First-principles data

crystal, system, method, remark, result
amorphous SiO2 with 4.1 OH per nm², "reaction [C2H3O2]* + Hf(NO3)4 → NO3* + [C2H3O2]Hf(NO3)3 at a full inhibitor layer of acetic acid (bound by AcOH + OH* → C2H3O2* + H2O; 3.4 per nm²), less one molecule per cell,, 1.45 nm² cell", HSE06-D3(BJ)//r²SCAN+rVV10, not checked against measurements; one patch of a glass that a learned potential made; the slab has a lower form, E_TS − E(separated reactants) 0.98 eV; E_a from the adsorbed state 2.22 eV; reaction energy from the separated reactants to the adsorbed products -0.27 eV; ΔE_r for non-interacting reactants going to non-interacting products 0.21 eV
a-Si3N4 surface bearing 4.3 NH2 groups and 4.3 NH groups per nm², "reaction N-H* + Ru(tmm)(CO)3 → N-Ru(CO)3(tmm·H)* (Ru(tmm)(CO)3 = tricarbonyl(trimethylenemethane)ruthenium) at a full inhibitor layer of HCOOH (bound by HCOOH + NH2* → CHO2* + NH3; 4.3 per nm²), 1.16 nm² cell", ωB97M-V//r²SCAN+rVV10, "not checked against measurements; from a constrained structure, not a true saddle; its edge-sharing tetrahedra may be unusually reactive; one patch of a glass that a learned potential made; the slab has a lower form; the true top may be higher", "E_TS − E(separated reactants) 0.92 eV; E_a from the adsorbed state 1.59 eV; increase in TS energy caused by the inhibitor, relative to the uninhibited surface, each at its best site 0.37 eV"